Computed values

V2O5 [Cc] by r2SCAN + SOC => undoped Seebeck coefficient (900 K) -358 μV/K
CaZnO₂ [Pnma] by DFT (r2SCAN) => volume 11.9 Å³/atom